DFT results

At the SCAN level, V₂Ti₃Ge₃ (P6₃/mcm) (-0.8% uniaxial strain along [0001]) shows a theoretical band gap of 0.00 eV.
Experiment gives unstrained TiO2 (phase not stated) a band gap of 3.2 eV. According to HSE, TiO₂ (titania) (Fd-3m) (+0.75% biaxial strain in the (001) plane) has a theoretical band gap of 4.99 eV.
At the HSE level, a two-dimensional (2D) nanosheet of CuClBr shows a theoretical band gap of 0.00 eV.
At the GGA-PBE level, TiW₂Ta (Pmmm) shows a theoretical band gap of 0.00 eV.
According to LDA, ordered Ge₀.₅Si₂.₅N₄ (I-4) has a theoretical band gap of 3.43 eV.
According to GGA-PBE, a sheet of TiS2 (remark: doubtful: the gap is so narrow that the bands may be crossed or inverted) has a theoretical band gap of 0.04 eV.
At the PBE+D3(BJ) level, ordered In₀.₂₅Al₀.₇₅P₀.₅As₀.₅ (Pm) (+2.4% biaxial strain in the (001) plane, other dimensions held) shows a theoretical band gap of 1.21 eV.
According to GGA-PBEsol, ordered Al₀.₁₂₅Sc₀.₇₅In₀.₁₂₅N (C2/m) has a theoretical band gap of 0.49 eV.
According to GGA-PBEsol, antiperovskite SnYb₃O (Pm-3m) has a theoretical band gap of 0.00 eV.
According to GGA-PBE, NbSiC₂ (P3m1) (-2.4% biaxial strain in the (0001) plane, other dimensions held) has a theoretical band gap of 0.00 eV.
Experiment gives unstrained KBr (rock salt, Fm-3m) a band gap of 7.4 eV (mostly low-temperature values). According to PW91, KBr (potassium bromide) (Fm-3m) (on the lattice of KCl) has a theoretical band gap of 4.73 eV.
According to LDA (VWN), LaYO₃ (lanthanum yttrium oxide) (P3m1) (-1.2% biaxial strain in the (0001) plane) has a theoretical band gap of 4.03 eV.